[r²SCAN] Sr3W2O9 [R-3m] (remark: doubtful): hole mass (harmonic mean over directions) = 1.494 m_e
[SOGGA] Sc2In2AlN5 [R-3m, #166]: calculated band gap = 1.30 eV
[rVV10] SnMoS4 [Cm, #8], biaxially strained by +4.5% in the (100) plane, cell otherwise fixed: mean distance to the nearest neighbour = 2.475 Å, shortest distance from Mo to its first shell of neighbours = 2.336 Å, longest distance from Mo to its first shell of neighbours = 2.557 Å
[HSE06+D3] InGaSe2 [P3m1, #156], at 2 GPa: lattice constant a = 3.838 Å, lattice constant c = 16.02 Å, density = 5.565 g/cm³, mean distance to the nearest neighbour = 2.533 Å, shortest distance from Ga to its first shell of neighbours = 2.475 Å, longest distance from Ga to its first shell of neighbours = 2.598 Å
[PBEsol] MgZn3STe3 [Amm2]: lowest optical phonon at the zone centre (negative if imaginary) = 32.67 cm⁻¹
[SevenNet-l3i5 (machine-learned potential)] Cd8S2Te3Se3 [P1, #1]: bulk modulus = 42 GPa
[EAM (force field)] Ag3Cu2 [C2/m, #12]: elastic Debye temperature = 247.6 K
[HSE06] In2P2S2Te5Se [P1], +0.5% uniaxial strain along [010]: calculated smallest direct gap = 1.432 eV
[HSE06] Cd4Zn3S5Te2 [R3m, #160]: formation energy = -0.70 eV per atom
[PET-OMAD-S (machine-learned potential)] LaRh2B2N [I4/mmm, #139]: shear modulus (Hill average) = 69.15 GPa, Young's modulus (Hill average) = 184.9 GPa, elastic constant C11 = 246.1 GPa, elastic constant C12 = 154.9 GPa, elastic constant C13 = 152.9 GPa, elastic constant C33 = 293.4 GPa
[EV93] Sr2CuO3 [Immm], +2.4% biaxial strain in the (001) plane: density of states within about 0.2 eV of the Fermi level = 0.117 states/eV per atom
[MN15-L] Pd2PtAu [P4/mmm, #123], in the Pd2CoAu lattice: calculated band gap = 0.00 eV
[HSE03] SrAuIn2Ge [I4mm, #107], under uniaxial strain of +0.5% in the [110] direction: density of states within about 0.2 eV of the Fermi level = 0.233 states/eV per atom, energy relative to the unstrained cell = 0.135 meV/atom, uniaxial stress, positive in tension = 0.364 GPa
[r²SCAN] Na3H2At [I4/mmm, #139], biaxially strained by +2% in the (001) plane, cell otherwise fixed: static dielectric constant = 11.3
[PBEsol+D3(BJ)-ATM] Al2Te5 [I4/m]: mean electronic relative permittivity = 16.38, long-wavelength refractive index (mean over directions) = 4.047
[PBEsol] In3Ga3As2Sb4 [P3m1, #156]: elastic constant C44 = 22.93 GPa, Poisson's ratio (Hill average) = 0.280, Vickers hardness (empirical estimate) = 3.871 GPa, longitudinal speed of sound in a polycrystal = 3.874 km/s, transverse speed of sound in a polycrystal = 2.143 km/s, elastic Debye temperature = 230.0 K
[HSE06] MoTiSe2Te2 [P2/m, #10], in the HfTiSe2Te2 lattice: calculated band gap = 0.00 eV
[r²SCAN] Na2TeO4 [I4/mmm]: formation energy = -1.47 eV per atom; vs experimental value: Na2TeO4 (phase not stated): formation enthalpy -313 kcal/mol (298 K)
[OFR2] Nb6AlSn [Pm-3, #200]: formation energy = -0.20 eV per atom
[r²SCAN] Pb3CdSeTe3 [Amm2, #38] (remark: without LO-TO splitting): highest zone-center phonon = 139 cm⁻¹
[r²SCAN] AgIr7 [P4/mmm, #123], -0.5% (110) biaxial strain: calculated band gap = 0.00 eV
[PBEsol] Ca2Sn3O8 [C2/m, #12], under uniaxial strain of +1% in the [010] direction: lowest optical phonon at the zone centre (negative if imaginary) = 116.3 cm⁻¹, mean electronic relative permittivity = 3.769, long-wavelength refractive index (mean over directions) = 1.941
[HSE06] GeHf2Te3 [P-3m1, #164]: density of states within about 0.2 eV of the Fermi level = 0.536 states/eV per atom, shear modulus (Hill average) = 16.22 GPa, Young's modulus (Hill average) = 43.24 GPa, Poisson's ratio (Hill average) = 0.333, longitudinal speed of sound in a polycrystal = 2.710 km/s, transverse speed of sound in a polycrystal = 1.357 km/s
[r²SCAN] CsBiN [C2/m], +1% biaxial strain in the (010) plane: volume = 38.4 Å³ per atom
[PBEsol] Ba2SrSO6 [Fm-3m], at 1.5 GPa: lowest optical phonon at the zone centre (negative if imaginary) = 115.8 cm⁻¹, mean electronic relative permittivity = 4.203, long-wavelength refractive index (mean over directions) = 2.050, birefringence (extraordinary less ordinary index) = 0.000
[HSE06] TaTi2N3 [P6_3mc, #186]: calculated band gap = 0.00 eV
[r²SCAN] Ti2ZnGe3 [Amm2, #38] (remark: without LO-TO splitting): highest zone-center phonon = 310 cm⁻¹
[r²SCAN] Ca4ZnAg [I422, #97]: density = 2.973 g/cm³, mean distance to the nearest neighbour = 3.217 Å, mean distance from Ag to its 10 nearest neighbours = 3.245 Å, mean distance from Zn to its 10 nearest neighbours = 3.245 Å
[r²SCAN] ScZr4Cd [Cmmm, #65], in the ScZr4In lattice: lowest optical phonon at the zone centre (negative if imaginary) = 92.37 cm⁻¹
[SevenNet-l3i5 (machine-learned potential)] Ta2Ti3C2N3 [P3m1, #156]: formation energy = -0.96 eV per atom
[HSE06] SrMg2Pb2 [I4/mmm] (remark: without LO-TO splitting): highest zone-center phonon = 278 cm⁻¹
[HSE06] KGeO3 [P4mm, #99]: formation energy = -1.18 eV per atom